DFT results

With PBE+U, we obtain for orthorhombic Cs2FeGe2O6 (C2221) a largest single-site spin moment (m_max) of 3.710 μ_B. With PBE, we obtain for Co4Al13Si4 (F-43m) a largest single-site spin moment (m_max) of 0.000 μ_B.